Q: What does AIREBO (force field) give for a 2D sheet of C (uniaxially strained in-plane by +2.25%, normal to a shortest lattice vector, remaining dimensions unchanged)?
A: The strain energy is 13.16 meV/atom and the uniaxial stress as force per unit width (positive for tension) is 7.413 N/m.

Task: estimate the PET-OMat-S (machine-learned potential) result for Al₄Cu₂NiPt (Pmmm, No. 47) (biaxially strained by -2% in the (001) plane).
Answer: strain energy 2.916 meV/atom and mean in-plane stress (negative in compression) -1.669 GPa

Q: What does MACE-MPA-0 (machine-learned potential) give for HgTe (F4̄3m, No. 216) (-0.8% [110] uniaxial strain)?
A: The strain energy is 0.301 meV/atom and the applied uniaxial stress (σ > 0 for tension) is -0.324 GPa.

Task: estimate the MACE-MPA-0 (machine-learned potential) result for w-BN (P63mc) (+3% uniaxial strain along [11-20], other dimensions held).
Answer: strain energy 13.02 meV/atom and applied uniaxial stress (σ > 0 for tension) 23.00 GPa

Q: What does rigid-ion Morse (force field) give for ordered Ba₀.₅Sr₀.₅ZrO₃ (Amm2, No. 38) (+1.5% [010] uniaxial strain) (remark: doubtful)?
A: The strain energy is 2.310 meV/atom and the applied uniaxial stress (σ > 0 for tension) is 3.384 GPa.

Q: What does DFT-PBE give for RbGeBrI2 (Cm) (+3.6% uniaxial strain along [001], other dimensions held) (remark: doubtful)?
A: The strain energy is 2.177 meV/atom.

Task: estimate the MACE-MPA-0+D3(BJ) (machine-learned potential) result for InAl7N8 (P3m1) (+2% biaxial strain in the (10-10) plane).
Answer: strain energy 8.842 meV/atom and mean in-plane stress (negative in compression) 6.384 GPa

Q: What does PET-OMat-S (machine-learned potential) give for TiZnLi₂H₈ (P1̄, No. 2) (+3% [001] uniaxial strain) (remark: doubtful: it relaxed to a cell whose proportions differ from the given one's by over 8%)?
A: The strain energy is 0.075 meV/atom and the applied uniaxial stress (σ > 0 for tension) is 0.112 GPa.

Task: estimate the DFT-r2SCAN result for YSc2N3 (I4/mmm) (+2.4% biaxial strain in the (001) plane).
Answer: strain energy 16.55 meV/atom and mean in-plane stress (negative in compression) 8.595 GPa

Task: estimate the EAM (force field) result for Co₅Fe₂ (I4/mmm, No. 139) (biaxially strained by -1% in the (001) plane).
Answer: strain energy 0.556 meV/atom and mean in-plane stress (negative in compression) -1.070 GPa

Task: estimate the CHGNet 0.3.0 (machine-learned potential) result for SiCO4 (P2) (-1.2% biaxial strain in the (010) plane).
Answer: strain energy 2.043 meV/atom and mean in-plane stress (negative in compression) -2.577 GPa

Q: What does DFT-PBE give for ordered Sn₀.₅Si₀.₅O₂ (Pmn2₁, No. 31) (biaxially strained by -1.2% in the (001) plane)?
A: The strain energy is 3.473 meV/atom and the mean in-plane stress (negative in compression) is -4.378 GPa.

Q: What does rigid-ion Morse (force field) give for cassiterite (SnO₂) (biaxially strained by +3% in the (001) plane)?
A: The strain energy is 25.75 meV/atom and the mean in-plane stress (negative in compression) is 10.94 GPa.

Task: estimate the DFT-PBEsol result for a 2D sheet of PtSnSe₄ (in-plane εxx = εyy = +2%).
Answer: strain energy 8.394 meV/atom and average in-plane stress (tensile positive) 1.617 N/m

Task: estimate the PET-MAD-S 1.6 (machine-learned potential) result for a sheet of GeBi2Te4 (+1.6% uniaxial strain in its plane, at right angles to a shortest lattice vector).
Answer: strain energy 1.269 meV/atom and uniaxial stress as force per unit width (positive for tension) 1.093 N/m

Task: estimate the DFT-PBE result for ordered Zr₀.₂₅Ti₀.₇₅O₂ (P4̄m2, No. 115) (+3% [001] uniaxial strain).
Answer: strain energy 3.819 meV/atom and applied uniaxial stress (σ > 0 for tension) 3.314 GPa